First-principles data

compound, method, ΔE vs. initial structure [eV]
"Si: silicon with 3 O added, structure 5a0424", PBEsol, -0.51